Crystal  Space group  Functional  Contrast of the mask's dense lines [%]  Mask's difference in best focus between two pitches [nm]
tetragonal Bi$_4$Nb$_{20}$O$_{13}$  P4/mmm, tetragonal  Meep, on r²SCAN  93.5  8.5
orthorhombic C$_3$Sc$_2$Ta  Immm, orthorhombic  Meep, on r²SCAN  97.0  5.4